First-principles data

crystal & case & theory & net atomic charge from Bader analysis for one O atom 1.3 Å from the center of the defect [e] & net atomic charge from Bader analysis for one O atom 1.7 Å from the center of the defect [e] & net atomic charge from Bader analysis for one O atom 2.1 Å from the center of the defect [e] & net atomic charge from Bader analysis for one O atom 2.5 Å from the center of the defect [e] & net atomic charge from Bader analysis for one Hf atom 2.5 Å from the center of the defect [e] & net atomic charge from Bader analysis for one Hf atom 2.9 Å from the center of the defect [e] \\
\hline
m-HfO2 & N_i-Sn_Hf, net charge +1 e & r2SCAN & -0.92 & -1.26 & -1.33 & -1.29 & 2.58 & 2.66 \\